## palladium (Fm-3m, no. 225), interstitial He atom (He_{i}), a further low-energy defect structure, 3 Pd adjacent to the He atom, which lies 1.42 Å from the closest ideal Pd site
r²SCAN results
remark: run without spin, though r2SCAN would give the crystal moments
d_min(He-Pd): 1.78 angstrom